DFT results

r2SCAN run on In-Zn-O in the amorphous phase (In:Zn at. ratio 1:2), O atom (bonded to 2 In and 1 Zn; 3.22 Å from the defect) at an O vacancy holding one H (charge -1; as H on metal; the missing O was bonded to 3 In and 1 Zn; nearest metals In at 2.2 Å, In at 2.2 Å, Zn at 2.3 Å, In at 2.3 Å and In at 3.1 Å) (remark: such values missed their lab check; a learned potential made the glass; it may ionize in a larger cell; metals trap two of the electrons, and in HSE06 such forms are almost never as stable as charge +1) finished: quadrupole coupling C_Q of ¹⁷O = 3.98 MHz, field-gradient asymmetry η = 0.35
r²SCAN with semicore states run on In-Zn-O in the amorphous phase (In:Zn at. ratio 2:1), O atom (bonded to 3 In at 2.13 to 2.18 Å), no defects, quench #3 (remark: such values missed their lab check; a learned potential made the glass) finished: quadrupole coupling C_Q of ¹⁷O = 3.36 MHz
LAK on r²SCAN geometries run on In-Ga-O in the amorphous phase (In:Ga at. ratio 1:1), O atom (bonded to 2 In and 1 Ga; 3.14 Å from the defect) at an O vacancy holding two H (charge 0; as two H on metals; the missing O was bonded to 3 In and 1 Ga; nearest metals In at 1.9 Å, In at 2.1 Å, Ga at 2.4 Å, In at 2.5 Å and In at 3.9 Å) (remark: such values missed their lab check; a learned potential made the glass) finished: quadrupole coupling C_Q of ¹⁷O = 4.52 MHz
HSE06 on r²SCAN geometries run on amorphous indium gallium zinc oxide with an atomic ratio of In:Ga:Zn = 1:3:2, O atom (neighbours Zn at 1.89 Å (which has 4 O), Ga at 1.90 Å (5 O), Ga at 1.99 Å (3 O); 3.13 Å from the defect) at an O vacancy holding one H (charge -1; as H on metal; the missing O was bonded to 2 Ga and 1 Zn; nearest metals Ga at 1.5 Å, Ga at 1.6 Å, Zn at 2.0 Å, Ga at 3.5 Å and Zn at 3.5 Å) (remark: such values missed their lab check; a learned potential made the glass; metals trap two of the electrons, and in HSE06 such forms are almost never as stable as charge +1) finished: quadrupole coupling C_Q of ¹⁷O = 4.56 MHz, field-gradient asymmetry η = 0.67
HSE06 on r²SCAN geometries run on low-density amorphous InGaZnO₄ (4.75 g/cm³), O atom (bonded to 1 In, 1 Ga and 1 Zn; to 1 In, 1 Ga and 2 Zn without the defect; 1.49 Å from the defect) at an O vacancy with one H 4.3 Å away (charge +1; as H on metal; the missing O was bonded to 2 In and 1 Ga; the metals nearest to the vacant site are Ga at 1.9 Å, In at 2.4 Å, In at 2.9 Å, Zn at 3.3 Å and Zn at 4.0 Å) (remark: such values missed their lab check; a learned potential made the glass) finished: quadrupole coupling C_Q of ¹⁷O = 5.03 MHz
r2SCAN run on In-Ga-O in the amorphous phase (In:Ga at. ratio 2:1), O atom (bonded to 3 In and 1 Ga; 2.57 Å from the defect) at an O vacancy holding one H (charge +1; as H on metal; the missing O was bonded to 2 In and 2 Ga; nearest metals Ga at 2.0 Å, In at 2.0 Å, In at 2.2 Å, Ga at 2.5 Å and Ga at 3.7 Å) (remark: such values missed their lab check; a learned potential made the glass) finished: quadrupole coupling C_Q of ¹⁷O = -1.78 MHz, field-gradient asymmetry η = 0.65
LAK on r²SCAN geometries run on amorphous In-Ga-Zn oxide (In:Ga:Zn = 2:1:3), O atom (bonded to 1 In, 1 Ga and 1 Zn; 3.10 Å from the defect) at an O vacancy holding one H (charge -1; as H on metal; the missing O was bonded to 1 In, 1 Ga and 1 Zn; nearest metals Zn at 1.7 Å, Ga at 1.7 Å, In at 2.3 Å, In at 2.8 Å and Zn at 3.2 Å) (remark: such values missed their lab check; a learned potential made the glass; it may ionize in a larger cell; metals trap two of the electrons, and in HSE06 such forms are almost never as stable as charge +1; the sign means little, as η is near 1) finished: quadrupole coupling C_Q of ¹⁷O = 5.32 MHz
HSE06 on r²SCAN geometries run on amorphous indium gallium zinc oxide with an atomic ratio of In:Ga:Zn = 1:4:1, O atom (bonded to 3 Ga; 2.94 Å from the defect) at an O vacancy holding two H (charge 0; as two H on metals; the missing O was bonded to 2 Ga and 1 Zn; nearest metals Ga at 1.8 Å, Ga at 2.4 Å, Zn at 2.6 Å, Ga at 3.0 Å and Ga at 3.6 Å) (remark: such values missed their lab check; a learned potential made the glass; includes a lasting rearrangement of the glass) finished: quadrupole coupling C_Q of ¹⁷O = 5.12 MHz
r²SCAN with semicore states run on amorphous indium gallium zinc oxide with an atomic ratio of In:Ga:Zn = 2:3:1, O atom (bonded to 3 Ga and 1 Zn at 1.87 to 2.50 Å), no defects, quench #4 (remark: such values missed their lab check; a learned potential made the glass) finished: quadrupole coupling C_Q of ¹⁷O = 4.54 MHz
LAK on r²SCAN geometries run on amorphous indium gallium zinc oxide with an atomic ratio of In:Ga:Zn = 3:1:1, O atom (bonded to 2 In, 1 Ga and 1 Zn; 2.65 Å from the defect) at an O vacancy holding one H (charge +1; as H on metal; the missing O was bonded to 1 In and 2 Ga; nearest metals Ga at 1.9 Å, Ga at 2.2 Å, In at 2.8 Å, In at 3.4 Å and In at 3.5 Å) (remark: such values missed their lab check; a learned potential made the glass) finished: quadrupole coupling C_Q of ¹⁷O = -2.42 MHz
HSE06 on r²SCAN geometries run on amorphous Ga-Zn oxide (Ga:Zn = 1:1), O atom (neighbours Ga at 1.82 Å (which has 4 O), Ga at 1.90 Å (3 O), Zn at 1.96 Å (4 O); 3.5 Å from the defect) at an O vacancy (charge 0; the missing O was bonded to 3 Ga; nearest metals Ga at 1.5 Å, Ga at 1.9 Å, Ga at 2.1 Å, Zn at 3.2 Å and Zn at 3.6 Å) (remark: such values missed their lab check; a learned potential made the glass; includes a lasting rearrangement of the glass) finished: quadrupole coupling C_Q of ¹⁷O = 5.17 MHz, field-gradient asymmetry η = 0.63
LAK on r²SCAN geometries run on amorphous indium gallium zinc oxide with an atomic ratio of In:Ga:Zn = 3:2:1, O atom (neighbours Ga at 1.82 Å (which has 4 O), In at 2.13 Å (6 O), In at 2.19 Å (6 O); 3.36 Å from the defect) at an O vacancy (charge +2; the missing O was bonded to 1 In and 2 Ga; nearest metals In at 2.3 Å, Ga at 2.3 Å, Ga at 2.4 Å, In at 2.9 Å and In at 3.4 Å) (remark: such values missed their lab check; a learned potential made the glass; includes a lasting rearrangement of the glass; the sign means little, as η is near 1) finished: quadrupole coupling C_Q of ¹⁷O = 4.94 MHz, field-gradient asymmetry η = 1
HSE06 on r²SCAN geometries run on Ga-Zn-O in the amorphous phase (Ga:Zn at. ratio 1:2), O atom (bonded to 2 Ga and 2 Zn; 3.62 Å from the defect) at interstitial H (charge +1; as a hydroxyl; nearest metals Zn at 2.3 Å, Zn at 2.5 Å, Ga at 2.6 Å, Zn at 2.8 Å and Ga at 2.9 Å) (remark: such values missed their lab check; a learned potential made the glass; includes a lasting rearrangement of the glass) finished: quadrupole coupling C_Q of ¹⁷O = 2.81 MHz
LAK on r²SCAN geometries run on amorphous-phase In₂O₃, O atom (bonded to 3 In; 3.40 Å from the defect) at an O vacancy (charge +2; the missing O was bonded to 3 In; nearest metals In at 2.0 Å, In at 2.1 Å, In at 2.2 Å, In at 3.4 Å and In at 3.6 Å) (remark: such values missed their lab check; a learned potential made the glass) finished: quadrupole coupling C_Q of ¹⁷O = 4.39 MHz
HSE06 on r²SCAN geometries run on amorphous Ga-Zn oxide (Ga:Zn = 5:1), O atom (bonded to 2 Ga; to 2 Ga and 1 Zn without the defect; 1.48 Å from the defect) at interstitial H (charge -1; as a hydroxyl; nearest metals Zn at 2.5 Å, Ga at 2.5 Å, Ga at 2.6 Å, Ga at 2.6 Å and Ga at 2.8 Å) (remark: such values missed their lab check; a learned potential made the glass; metals trap two of the electrons) finished: quadrupole coupling C_Q of ¹⁷O = -5.47 MHz
r²SCAN with semicore states run on Ga-Zn-O in the amorphous phase (Ga:Zn at. ratio 1:5), O atom (bonded to 1 Ga and 2 Zn at 1.80 to 1.90 Å), no defects, quench #3 (remark: such values missed their lab check; a learned potential made the glass) finished: quadrupole coupling C_Q of ¹⁷O = 4.52 MHz
r2SCAN run on amorphous In-Zn oxide (In:Zn = 5:1), O atom (bonded to 3 In; 2.92 Å from the defect) at an O vacancy (charge +2; the missing O was bonded to 2 In and 2 Zn; nearest metals Zn at 2.3 Å, In at 2.4 Å, In at 2.4 Å, Zn at 2.7 Å and In at 3.8 Å) (remark: such values missed their lab check; a learned potential made the glass; the sign means little, as η is near 1) finished: quadrupole coupling C_Q of ¹⁷O = -4.68 MHz, field-gradient asymmetry η = 0.95
LAK on r²SCAN geometries run on In-Ga-O in the amorphous phase (In:Ga at. ratio 1:2), O atom (bonded to 3 In and 1 Ga at 2.09 to 2.40 Å), no defects, quench #7 (remark: such values missed their lab check; a learned potential made the glass) finished: quadrupole coupling C_Q of ¹⁷O = 3.43 MHz
r2SCAN run on amorphous indium gallium zinc oxide with an atomic ratio of In:Ga:Zn = 1:3:6, O atom (bonded to 1 In and 3 Zn; 2.95 Å from the defect) at an O vacancy (charge +2; the missing O was bonded to 4 Zn; nearest metals Zn at 2.1 Å, Zn at 2.6 Å, Zn at 2.8 Å, Zn at 2.9 Å and Ga at 3.5 Å) (remark: such values missed their lab check; a learned potential made the glass) finished: quadrupole coupling C_Q of ¹⁷O = -2.30 MHz, field-gradient asymmetry η = 0.55
HSE06 on r²SCAN geometries run on amorphous indium gallium zinc oxide with an atomic ratio of In:Ga:Zn = 4:1:1, O atom (bonded to 2 In and 1 Ga; 3.72 Å from the defect) at an O vacancy holding two H (charge +2; as one H on metal and a hydroxyl; the missing O was bonded to 3 In; nearest metals In at 2.1 Å, In at 2.1 Å, In at 2.2 Å, In at 3.0 Å and In at 3.5 Å) (remark: such values missed their lab check; a learned potential made the glass; the structure isn't a minimum in HSE06) finished: quadrupole coupling C_Q of ¹⁷O = 5.13 MHz
HSE06 on r²SCAN geometries run on amorphous In-Ga-Zn oxide (In:Ga:Zn = 5:1:6), O atom (bonded to 3 In and 1 Zn; 3.58 Å from the defect) at interstitial H (charge -1; as a hydroxyl; nearest metals Zn at 2.4 Å, In at 2.4 Å, Zn at 2.4 Å, In at 2.5 Å and Zn at 2.9 Å) (remark: such values missed their lab check; a learned potential made the glass; the structure isn't a minimum in HSE06; it may ionize in a larger cell; metals trap two of the electrons, and in HSE06 such forms are almost never as stable as charge +1) finished: quadrupole coupling C_Q of ¹⁷O = 1.91 MHz
r2SCAN run on amorphous In-Ga-Zn oxide (In:Ga:Zn = 1:2:1), O atom (bonded to 1 Ga and 2 Zn; 2.92 Å from the defect) at interstitial H (charge +1; as a hydroxyl; nearest metals Ga at 2.4 Å, Ga at 2.8 Å, Ga at 2.8 Å, Zn at 2.8 Å and Ga at 2.9 Å) (remark: such values missed their lab check; a learned potential made the glass; includes a lasting rearrangement of the glass) finished: quadrupole coupling C_Q of ¹⁷O = 5.03 MHz, field-gradient asymmetry η = 0.64
LAK on r²SCAN geometries run on In-Ga-O in the amorphous phase (In:Ga at. ratio 1:5), O atom (bonded to 1 In and 2 Ga at 1.83 to 2.18 Å), no defects, quench #3 (remark: such values missed their lab check; a learned potential made the glass) finished: quadrupole coupling C_Q of ¹⁷O = 5.58 MHz
HSE06 on r²SCAN geometries run on amorphous Ga2O3, O atom (bonded to 3 Ga; 3.52 Å from the defect) at interstitial H (charge +1; as a hydroxyl; nearest metals Ga at 2.4 Å, Ga at 2.5 Å, Ga at 2.8 Å, Ga at 3.0 Å and Ga at 3.1 Å) (remark: such values missed their lab check; a learned potential made the glass; includes a lasting rearrangement of the glass) finished: quadrupole coupling C_Q of ¹⁷O = 6.19 MHz